DFT results

DFT-r2SCAN run on Al2O3, (0001) film, about 9 Å thick finished: electron affinity (EA) = 1.33 eV
DFT-PBE run on HfSnTe2Se2, 2D sheet finished: DOS near E_F (about ±0.4 eV) = 0.296 states/eV per atom